orthorhombic titanium cobalt nickel silicide (TiCo2NiSi2) (space group Pmn21), (100) surface, 3.6 Å film; HSE06; calculated smallest direct gap 0.406 eV